DFT results

| formula | case | functional | remark | result |
|---|---|---|---|---|
| AlAs(110), otherwise clean | reaction PH2* → PH* + H* (decomposition of an adsorbed fragment; the group's H moves to a surface Al atom that is two bonds from its site, and its P atom bonds to a surface As atom that is three or more bonds from its site) at two bonded surface atoms (Al-PH2 and As-H), computational cell spanning 1.36 nm^2 | rev-vdW-DF2//r2SCAN+rVV10 | not checked against measurements | reaction energy 0.60 eV; reaction energy (to the product, at the best site found) 0.36 eV |
| Si2N2O glass | reaction Si-O + CH3OH → Si-OCH3 + H-O of one molecule with one Si-O bond, 3 typical bonds, averaged | rev-vdW-DF2 on r2SCAN+rVV10 geometries | the same calculation in r2SCAN+rVV10 missed its lab check on reaction energies; a learned potential made the glass; at some sites the attacked bond doesn't fully break | reaction energy relative to the gas-phase molecule and the pristine glass (negative = exothermic) 2.34 eV |
| Si(100)-(2×1) passivated with one F per dimer atom (two per dimer) | etch step F(g) → F (on its neighbour Si), with the surface's Si-Si parted (the first reaction of F• near the C-Si back bond of (*Si)CF3; once the site has reacted with 2 F2; C in place of the reacting Si atom), in-plane supercell area: 1.18 nm2 | HSE06-D3(BJ)//r2SCAN+rVV10 | not checked against measurements | reaction energy with the separated reactants as the zero of energy -3.31 eV |
| decomposition of surface-bound SiH4 to surface-bound SiH3 and H on Ru(0001) with 6.9 coadsorbed Cl atoms per nm² | periodic surface cell of 1.02 square nanometres | r2SCAN+rVV10//rev-vdW-DF2 | not checked against measurements; it may split as it lands | reaction energy for separately adsorbed reactants and products -0.35 eV |
| Si28B6P4O75 glass (a borophosphosilicate with Si, B and P in the atomic proportions 14:3:2) | reaction P=O + H2 → P(H)-OH of one molecule with one P=O bond, at one 1.46 Å bond picked as typical, with the attacked P bonded to 4 O, and the double bond's O to 1 P | r2SCAN+rVV10 | this method missed its lab check on reaction energies; the glass is a bond-switching model | reaction energy relative to the gas-phase molecule and the pristine glass (negative = exothermic) 0.60 eV |
| bare β-Ga2O3(010) | ligand transfer O* + Hacac → O-H* + acac*, which hands acac to a top Ga atom (originally bonded to 3 O), 1.37 nm² cell | RPBE//r2SCAN+rVV10 | not checked against measurements; the surface is metastable, as it has a lower form | ΔE_rxn from separated reactants to product, lowest-energy surface structure found -2.25 eV |
| reaction Ir(hfac)(a) + H(a) → Ir(a) + Hhfac(a) on Ir(111) | Hhfac: hexafluoroacetylacetone (enol), hfac: hexafluoroacetylacetonate | RPBE//rev-vdW-DF2 | this method puts whole depositions too far uphill | reaction energy for separately adsorbed reactants and products 1.83 eV |
| surface step MoO2Br2* + Si* ⟶ MoO2Br* + SiBr* on Mo5Si3(110) terminated by Si | - | RPBE//rev-vdW-DF2 | this method puts whole depositions too far uphill | reaction energy for separately adsorbed reactants and products -0.74 eV |
| SrTiO3 glass | reaction Sr-O + H2 → Sr-H + H-O of one molecule with one Sr-O bond, at a representative 2.48 Å Sr–O bond, with the attacked Sr coordinated by 6 O, and the leaving O by 1 Ti and 3 Sr at 99°, 110° and 149° to that bond | PBE0-D3(BJ) on r2SCAN+rVV10 geometries | the same calculation in r2SCAN+rVV10 missed its lab check on reaction energies; a learned potential made the glass; other bonds change too; the search is unsure in glasses with a metal; reducing the cations instead may be far more favourable; the attacked bond doesn't fully break | reaction energy relative to the gas-phase molecule and the pristine glass (negative = exothermic) 0.82 eV |
| PSG with a 1:8 P:Si atomic ratio (modeled as Si32P4O74) | reaction Si-O + H2S → Si-SH + H-O of one molecule with one Si-O bond, single typical site: bond length 1.62 Å, Si under attack with 4 O neighbors, departing O with 2 Si neighbors and a bond angle of 148° | rev-vdW-DF2 on r2SCAN+rVV10 geometries | the same calculation in r2SCAN+rVV10 missed its lab check on reaction energies; the glass is a bond-switching model | reaction energy relative to the gas-phase molecule and the pristine glass (negative = exothermic) 1.30 eV |
| bond scission in SiF3CH3* yielding SiF2CH3* + F* on Si-terminated HfSi(210) (axes chosen so that b < c < a) | - | r2SCAN+rVV10//rev-vdW-DF2 | not checked against measurements | reaction energy for separately adsorbed reactants and products -0.44 eV |
| C2H4* → 2 CH2* on Al-terminated NiAl(100) | - | RPBE//rev-vdW-DF2 | not checked against measurements | reaction energy for separately adsorbed reactants and products -0.38 eV |
| H-terminated Ge(111) (one H per surface Ge atom) | etch step (*Ge)2GeF2 + F2(g) → (*Ge)GeF3 + *GeF (F2 breaking the Ge-Ge back bond; once the site has reacted with 1 HF), lateral cell size: 1.25 nm² | HSE06-D3(BJ)//r2SCAN+rVV10 | not checked against measurements; a ligand bridges two atoms, which the equation doesn't show; other bonds change too | product energy minus the sum of the isolated reactant energies -4.49 eV |
| bond scission in adsorbed SiHCl3 yielding SiHCl2* + Cl* on the Ni/Si termination of NiSi(010) (Miller indices for b < a < c) | - | rev-vdW-DF2 | not checked against measurements | reaction energy for separately adsorbed reactants and products -0.59 eV |
| acac elimination, SiCl2OC(CH3)(CHC(CH3)(O))* → acac* + SiCl2*, on Sc/Si-terminated ScSi(010) (c < a < b axis convention) | acac: acetylacetonate | r2SCAN+rVV10//rev-vdW-DF2 | not checked against measurements | reaction energy for separately adsorbed reactants and products -0.49 eV |
| amorphous SiO2 with 4.1 OH per nm² | reaction (O)2Zr(NMe2)2* + H2O → (O)2Zr(NMe2)(OH)* + HNMe2 (co-reactant's ligand exchange; following O-H* + Zr(NMe2)4 → O-Zr(NMe2)3* + HNMe2 and then O-H* + O-Zr(NMe2)3* → (O)2Zr(NMe2)2* + HNMe2; the grafted Zr is bonded to two O and one OH of the surface), 1.45 nm² cell | HSE06-D3(BJ)//r2SCAN+rVV10 with a ωB97M-V cluster correction | not checked against measurements; one patch of a glass that a learned potential made | final-state energy with the by-product desorbed, referenced to the isolated reactants -0.57 eV; reaction energy ΔE_r before product desorption, referenced to the separated reactants -1.71 eV; desorption energy of the gaseous byproduct 1.14 eV |
| surface reaction Mo(NH3)(PF3)(ads) → Mo(NH3)(ads) + PF3(ads) on Mo/N-terminated β-Mo2N(001) | - | RPBE//rev-vdW-DF2 | this method puts whole depositions too far uphill | reaction energy for separately adsorbed reactants and products -0.07 eV |
| splitting of SiClN(CH3)2* into N(CH3)2* + SiCl* on the mixed cobalt/silicon-terminated CoSi2(110) surface | - | r2SCAN+rVV10//rev-vdW-DF2 | not checked against measurements | reaction energy for separately adsorbed reactants and products -0.84 eV |
| clean NiO(100) | etch step COF2(g) → COF (on 1 Ni and 1 O) + F (on 2 Ni), with the surface's Ni-O parted (COF2 breaking its C-F bond), in-plane supercell area: 1.38 nm2 | r2SCAN+rVV10 | not checked against measurements; no Hubbard U | reaction energy with the separated reactants as the zero of energy -0.54 eV |
| ZnSnO3 glass | reaction Sn-O + HF → Sn-F + H-O of one molecule with one Sn-O bond, for one 2 Å Sn–O bond chosen for a low-energy transition state, attacked Sn bonded to 5 O, leaving O bonded to 2 Sn and 1 Zn at 126° and 132° to that bond | PBE0-D3(BJ) on r2SCAN+rVV10 geometries | the same calculation in r2SCAN+rVV10 missed its lab check on reaction energies; a learned potential made the glass; the search is unsure in glasses with a metal; the molecule falls apart with no barrier; the attacked bond doesn't fully break | reaction energy relative to the gas-phase molecule and the pristine glass (negative = exothermic) -0.04 eV |
| adsorbate-free W(110) | reaction NMe2* + H* → HNMe2 (ligand's removal by adsorbed hydrogen; following HNMe2 → NMe2* + H*), 1.13 nm² simulation cell | r2SCAN+rVV10 | not checked against measurements | ΔE_rxn (separated products) 2.45 eV; surface reaction energy excluding product desorption 0.88 eV; desorption energy E_des (gaseous product) 1.56 eV |
| dissociation of adsorbed AlH(CH3)2 into adsorbed Al(CH3)2 and H on the F-covered, Al-terminated Al3Ti(110) surface (15.0 F nm⁻²) | periodic surface cell of 1.4 square nanometres | rev-vdW-DF2 | this method puts whole depositions too far uphill; the surface itself rearranges; an adsorbed state may be short-lived; the layer has a lower arrangement that the search missed; may include a further rebuilding of the surface | reaction energy for separately adsorbed reactants and products -1.35 eV |
| amorphous GeO2 | reaction Ge-O + HBr → Ge-Br + H-O of one molecule with one Ge-O bond, at one 1.75 Å bond picked as typical, with the attacked Ge bonded to 4 O, and the leaving O to 2 Ge at an angle of 135° to the bond | rev-vdW-DF2 on r2SCAN+rVV10 geometries | the same calculation in r2SCAN+rVV10 missed its lab check on reaction energies; a learned potential made the glass; the attacked bond doesn't fully break | reaction energy relative to the gas-phase molecule and the pristine glass (negative = exothermic) 0.26 eV |
| the reaction AlCl* + H* → Al* + HCl* on Al/Ru-terminated RuAl(110) | - | rev-vdW-DF2 | this method puts whole depositions too far uphill | reaction energy for separately adsorbed reactants and products 1.98 eV |